First-principles data

r²SCAN predicts that a suspended (110)-oriented film, 1.05 nm in thickness, of RhAl (space group Pm-3m) (5 ML thick) has a relaxed interlayer spacing (layers 1 and 2 from the top) of 2.099 Å, a relaxed interlayer spacing (layers 2 and 3 from the top) of 2.097 Å and a relaxed interlayer spacing (layers 3 and 4 from the top) of 2.097 Å.

r²SCAN gives a suspended (100)-oriented film, 0.43 nm in thickness, of NiAl (space group Pm-3m) (3-atomic-layer slab with two Al-terminated surfaces) a relaxed interlayer spacing (layers 1 and 2 from the top) of 1.413 Å and a relaxed interlayer spacing (layers 2 and 3 from the top) of 1.413 Å.

r²SCAN gives a free-standing 0.99 nm thick (0001) film of WC (space group P-6m2) (7 atomic layers, both faces W-terminated) a relaxed interlayer spacing (layers 1 and 2 from the top) of 1.356 Å, a relaxed interlayer spacing (layers 2 and 3 from the top) of 1.439 Å and a relaxed interlayer spacing (layers 3 and 4 from the top) of 1.422 Å.

r²SCAN gives a suspended (100)-oriented film, 0.61 nm in thickness, of Al3Sc (space group Pm-3m) (thickness 3 atomic layers, two Al-terminated surfaces, plus an ordered top-side Cl adlayer, areal density 6 at./nm²) a relaxed interlayer spacing (layers 1 and 2 from the top) of 1.971 Å and a relaxed interlayer spacing (layers 2 and 3 from the top) of 2.049 Å.